RuSi in Pm-3m, (111) biaxial tension, equal in-plane strains, zero out-of-plane normal stress
functional: r2SCAN
E_strain at 0.8% biaxial strain: 1.5 meV per atom
E_strain at 2% biaxial strain: 9.6 meV per atom
E_strain at 4% biaxial strain: 39.8 meV per atom